| Formula | Symmetry | System | lab value | Method | Remark | Result |
|---|---|---|---|---|---|---|
| L12 FePd3 | - | pressurized to 5 GPa | FePd3 (AuCu3 type, Pm-3m) at ambient pressure: ordered moment = 2.73 μB (for Fe, literature value, atomic order possibly incomplete) | MS-PBEl | - | DOS near EF (about ±0.2 eV) 0.699 states/eV per atom; average Fermi velocity 3.770 10⁵ m/s; electron spin polarization in an energy window around EF -42.30 %; maximum local spin moment 3.422 μB |
| ScYIr4 | F-43m, no. 216 | - | - | mBEEF | - | DOS near EF (about ±0.2 eV) 0.677 states/eV per atom |
| ordered TaGe0.75Sn0.25 | Pm, no. 6 | - | - | DFT-PBEsol | - | DOS near EF (about ±0.2 eV) 0.546 states/eV per atom |
| Ti6GaSn2 | P-62m, no. 189 | - | - | DFT-HSE06 | - | DOS near EF (about ±0.2 eV) 0.566 states/eV per atom |
| MgFeO2 | I4_1/amd, no. 141 | - | - | r2SCAN+SOC | - | DOS near EF (about ±0.2 eV) 0.350 states/eV per atom; maximum local spin moment 3.653 μB; largest magnitude of the atomic orbital moment μL 0.059 μB |
| Ta5Pd2 | I4/mmm, no. 139 | (001)-plane biaxial strain: +1.6% | - | OFR2 | - | DOS near EF (about ±0.2 eV) 0.866 states/eV per atom; E(ε) − E(0) 7.349 meV per atom; average of the two in-plane principal stresses (tension taken as positive) 4.066 GPa |
| LaNiAl3 | I4mm, no. 107 | - | - | BLYP | - | DOS near EF (about ±0.2 eV) 0.580 states/eV per atom |
| Ti3TaO | Pm-3m, no. 221 | - | - | vdW-DF-cx | - | DOS near EF (about ±0.2 eV) 0.769 states/eV per atom; modulus of rigidity (Hill average) 72.01 GPa; VRH Young's modulus 191.0 GPa; elastic constant C11 239.6 GPa; elastic constant C12 154.4 GPa; elastic constant C44 102.4 GPa |
| Ca4AuZn | P4/mmm, no. 123 | - | - | DFT (LDA) | - | DOS near EF (about ±0.2 eV) 0.843 states/eV per atom |
| ZrV2S4Se2 | P-3m1, no. 164 | - | - | r2SCAN+rVV10 | - | DOS near EF (about ±0.2 eV) 0.353 states/eV per atom; electron spin polarization in an energy window around EF 84.76 %; maximum local spin moment 1.279 μB |
| SrHg3Ga | I4mm, no. 107 | uniaxially strained by +1.5% along [100] | - | HSEsol | - | DOS near EF (about ±0.2 eV) 0.368 states/eV per atom; E(ε) − E(0) 1.086 meV per atom; uniaxial stress σ (positive in tension) 0.858 GPa |
| PdPt2As2 | R-3m, no. 166 | lattice fixed to that of PdPt2Sb2 | - | DFT-PBEsol | - | DOS near EF (about ±0.2 eV) 0.435 states/eV per atom |
| TiNb5 | Cmmm | at 2.5 GPa | - | DFT-HSE06 | - | DOS near EF (about ±0.2 eV) 1.090 states/eV per atom |
| NbTi3Si2Ge2 | Pm, no. 6 | - | - | DFT-r2SCAN | - | DOS near EF (about ±0.2 eV) 0.520 states/eV per atom |
| VCu | P4/mmm, no. 123 | lattice fixed to that of VPt | - | DFT-HSE06 | - | DOS near EF (about ±0.2 eV) 0.735 states/eV per atom; average Fermi velocity 4.448 10⁵ m/s |
| CaRhGeSi2 | I4mm, no. 107 | lattice fixed to that of SrRhGeSi2 | - | SCAN+rVV10 | - | DOS near EF (about ±0.2 eV) 0.352 states/eV per atom |
| VTaP2 | P-3m1, no. 164 | lattice fixed to that of VWP2 | - | WC | - | DOS near EF (about ±0.2 eV) 0.496 states/eV per atom |
| Mg2NiPd | Fm-3m, no. 225 | lattice fixed to that of Mg2NiCu | - | DFT-PBEsol | - | DOS near EF (about ±0.2 eV) 0.512 states/eV per atom; average Fermi velocity 5.754 10⁵ m/s; maximum local spin moment 0.000 μB; unscreened plasma energy averaged over polarisation directions 6.653 eV; ρ0λ averaged over transport directions 7.863 10⁻¹⁶ Ω m² |
| Hf8Pd | I4/mmm, no. 139 | - | - | BLYP | - | DOS near EF (about ±0.2 eV) 1.154 states/eV per atom |
| La2PtAl | Amm2, no. 38 | - | - | DFT-PBEsol | - | DOS near EF (about ±0.2 eV) 1.166 states/eV per atom; average Fermi velocity 2.416 10⁵ m/s; modulus of rigidity (Hill average) 7.26 GPa; VRH Young's modulus 20.99 GPa; unscreened plasma energy averaged over polarisation directions 3.083 eV; ρ0λ averaged over transport directions 15.56 10⁻¹⁶ Ω m² |
| Heusler Co2MnGa | - | (111)-plane biaxial strain: -2% | unstrained Co2MnGa (L21, Fm-3m): ordered moment = 3 μB (for Mn) | TPSS | - | DOS near EF (about ±0.2 eV) 0.528 states/eV per atom; average Fermi velocity 2.008 10⁵ m/s; electron spin polarization in an energy window around EF 74.13 %; maximum local spin moment 2.620 μB |
| CaCdGe | P4/nmm | on the lattice of CaMgGe | - | HSEsol | - | DOS near EF (about ±0.2 eV) 0.143 states/eV per atom |
| Hf2CS | R3m, no. 160 | - | - | OFR2 | - | DOS near EF (about ±0.2 eV) 0.109 states/eV per atom |
| YNiCu | P-6m2 | - | - | DFT-HSE06 | - | DOS near EF (about ±0.2 eV) 0.502 states/eV per atom; average Fermi velocity 5.207 10⁵ m/s |
| TiTaAgAl | Pmmm, no. 47 | lattice fixed to that of TiTaRuAl | - | rMS-RPBEl | - | DOS near EF (about ±0.2 eV) 0.930 states/eV per atom; average Fermi velocity 4.072 10⁵ m/s |
| NiRhF6 | R-3 | +2.4% biaxial strain in the (0001) plane | - | DFT-PBEsol | - | DOS near EF (about ±0.2 eV) 0.743 states/eV per atom; electron spin polarization in an energy window around EF -67.18 %; maximum local spin moment 1.743 μB; E(ε) − E(0) 1.946 meV per atom; average of the two in-plane principal stresses (tension taken as positive) 1.123 GPa |
| Hf2S | P63/mmc | - | - | DFT-PBEsol | doubtful | DOS near EF (about ±0.2 eV) 0.451 states/eV per atom |
| Mn4Pd3Ni | P4/mmm, no. 123 | - | - | AM05 | - | DOS near EF (about ±0.2 eV) 0.460 states/eV per atom; electron spin polarization in an energy window around EF -37.96 %; maximum local spin moment 3.889 μB |
| LaHf2Ni | P4/mmm, no. 123 | - | - | BEEF-vdW | - | DOS near EF (about ±0.2 eV) 1.246 states/eV per atom |
| RbLiZnF6 | P312, no. 149 | lattice fixed to that of RbLiHgF6 | - | DFT-PBEsol | doubtful: two programs disagree under PBEsol | DOS near EF (about ±0.2 eV) 1.564 states/eV per atom |
| SrCuBi | P-6m2 | - | - | DFT-PBEsol | - | DOS near EF (about ±0.2 eV) 0.279 states/eV per atom; average Fermi velocity 3.877 10⁵ m/s; modulus of rigidity (Hill average) 26.86 GPa; VRH Young's modulus 67.75 GPa; elastic constant C11 104.6 GPa; elastic constant C12 46.74 GPa |
| CaSc2Pt3 | P4/mmm, no. 123 | - | - | vdW-DF | - | DOS near EF (about ±0.2 eV) 0.568 states/eV per atom |